Computed values

crystal  space group  system  method  calculated band-gap energy [eV]
orthorhombic CaZn2Al2  Fmmm, no. 69  -  SOGGA  0.0
cubic LiYPtSi  F-43m, no. 216  -  B3LYP  1.8
hexagonal W2GaC  P6_3/mmc, no. 194  3 GPa  revTPSS  0.0
tetragonal InBi  P4/nmm, no. 129  biaxial ε∥ = +0.8%, (001) plane  r²SCAN-L  0.0